r2SCAN+U predicts that monoclinic Ni3Ti(PO4)4 (Pm, no. 6) has an E_f of -2.1 eV per atom.
r²SCAN gives monoclinic Y6CuSe5 (C2/m, no. 12) an E_f of -1.8 eV per atom.